DFT results

| Formula | Functional | Remark | Adsorption free energy in the harmonic approximation at 200 °C and 10 Pa [eV] | Adsorption free energy in the harmonic approximation at 300 °C and 10 Pa [eV] | Adsorption free energy in the harmonic approximation at 400 °C and 10 Pa [eV] |
|---|---|---|---|---|---|
| CH₃N(CH₃)CH₂C(CH₃)O adsorbate on Ni₂Al₃(10-11), Al-terminated | rev-vdW-DF2 | this method missed its lab check on binding energies | -1.54 | -1.21 | -0.88 |